First-principles data

Task: estimate the PBEsol on rescaled r²SCAN geometries result for interstitial Br (Brᵢ) diffusion in cubic copper (Cu) (space group Fm3̄m) (along the migration path, Br displaces a host Cu atom and occupies its site) (remark: not checked against measurements; the small cell strains the interstitial, raising its energy; the small cell strains the saddle, raising its energy; one hop wasn't confirmed by a DFT saddle, so a barrier may be higher).
Answer: migration barrier for diffusion in three dimensions (without zero-point energy) 0.38 eV and migration barrier for diffusion in three dimensions (with zero-point energy from r2SCAN) 0.35 eV

Task: estimate the r²SCAN+rVV10 on rescaled r²SCAN geometries result for interstitial S (Sᵢ) diffusion in cubic ScAl (space group Pm3̄m) (remark: not checked against measurements; the whole cell distorts at a saddle, so it may depend much on the cell's size).
Answer: migration barrier for diffusion in three dimensions (without zero-point energy) 1.12 eV and migration barrier for diffusion in three dimensions (with zero-point energy from r2SCAN) 1.10 eV

Q: What does RPBE on rescaled r²SCAN geometries give for interstitial P (Pᵢ) diffusion in cubic purple gold (AuAl₂) (space group Fm3̄m) (in its equilibrium configuration P kicks out a host Au atom and occupies its site) (remark: not checked against measurements; the lowest interstitial has a host atom off its site, which may take a high barrier to reach; in the undisturbed crystal it would dissolve less, bind to vacancies more strongly and perhaps move faster; reaching this path from the most stable site may cost more)?
A: The migration barrier for diffusion in three dimensions (without zero-point energy) is 0.82 eV and the migration barrier for diffusion in three dimensions (with zero-point energy from r2SCAN) is 0.82 eV.

Q: What does r²SCAN+rVV10 on rescaled r²SCAN geometries give for H migration by the interstitial mechanism in CoSi2 (space group Fm-3m) (remark: not checked against measurements)?
A: The migration barrier for diffusion in three dimensions (without zero-point energy) is 0.19 eV and the migration barrier for diffusion in three dimensions (with zero-point energy from r2SCAN) is 0.15 eV.

Q: What does RPBE on rescaled r²SCAN geometries give for interstitial O (Oᵢ) diffusion in hexagonal rhenium (Re) (space group P6₃/mmc) (remark: the same calculation in r2SCAN missed its lab check on diffusivities; reaching this path from the most stable site may cost more)?
A: The migration barrier for diffusion in three dimensions (without zero-point energy) is 1.43 eV and the migration barrier for diffusion in three dimensions (with zero-point energy from r2SCAN) is 1.38 eV.

Task: estimate the r²SCAN result for F migration by the interstitial mechanism in Au (space group Fm-3m) (remark: not checked against measurements).
Answer: migration barrier for diffusion in three dimensions (without zero-point energy) 0.37 eV and migration barrier for diffusion in three dimensions (with zero-point energy) 0.35 eV

Q: What does RPBE on rescaled r²SCAN geometries give for interstitial Br (Brᵢ) diffusion in tetragonal titanium aluminide (TiAl) (space group P4/mmm) (remark: not checked against measurements; run without spin, though r2SCAN would give the crystal moments)?
A: The migration barrier for diffusion in three dimensions (without zero-point energy) is 1.61 eV and the migration barrier for diffusion in three dimensions (with zero-point energy from r2SCAN) is 1.59 eV.

Q: What does PBEsol on rescaled r²SCAN geometries give for interstitial Br (Brᵢ) diffusion in cubic platinum dialuminide (PtAl₂) (space group Fm3̄m) (in its equilibrium configuration Br kicks out a host Pt atom and occupies its site) (remark: not checked against measurements; the lowest interstitial has a host atom off its site, which may take a high barrier to reach; in the undisturbed crystal it would dissolve less, bind to vacancies much more strongly and perhaps move faster; reaching this path from the most stable site may cost more)?
A: The migration barrier for diffusion in three dimensions (without zero-point energy) is 2.54 eV and the migration barrier for diffusion in three dimensions (with zero-point energy from r2SCAN) is 2.53 eV.

Task: estimate the r²SCAN result for interstitial I (Iᵢ) diffusion in hexagonal tantalum mononitride (TaN) (space group P6̄m2) (in its equilibrium configuration I kicks out a host N atom and occupies its site) (remark: not checked against measurements; the small cell strains the interstitial, raising its energy; the small cell strains the saddle, raising its energy; a lower path may have been missed).
Answer: migration barrier for diffusion in three dimensions (without zero-point energy) 7.15 eV and migration barrier for diffusion in three dimensions (with zero-point energy) 7.14 eV

Q: What does r²SCAN give for interstitial I (Iᵢ) diffusion in cubic IrAl (space group Pm3̄m) (remark: not checked against measurements; the real crystal is probably full of vacancies, unlike this ideal one; the small cell strains the interstitial, raising its energy; the small cell strains the saddle, raising its energy)?
A: The migration barrier for diffusion in three dimensions (without zero-point energy) is 1.25 eV and the migration barrier for diffusion in three dimensions (with zero-point energy) is 1.25 eV.